Task: estimate the optB88-vdW//rev-vdW-DF2 result for adsorbed HCN on Pt(111) (remark: the same calculation in rev-vdW-DF2 missed its lab check).
Answer: adsorption energy (negative if bound) -1.07 eV and formation energy (against CH4(g), NH3(g) and H2(g)) 2.03 eV